[r2SCAN on r2SCAN+rVV10 geometries] clean (110) surface of tantalum, surface Ta atom (bonded to H and 10 Ta, and to Si of the adsorbate; level with the adsorbate-free surface's top heavy atom) beside reacted SiH2I2 (split into SiH (on Ta), H (on Ta) and 2 × I (on Ta)), 0.81 nm⁻² coverage (remark: other products may be lower): Bader charge of Ta (ground state) = 0.22 e, Bader charge of Ta (with the core hole, counting its charge) = -0.55 e
[r2SCAN] an extra Ta atom in amorphous Si3N4, charge +4, mean over cells' lowest sites (remark: a learned potential made the glass; the guest binds to a flaw of the glass in some cells): Bader charge of Ta = 2.42 e, net spin moment = 1 μB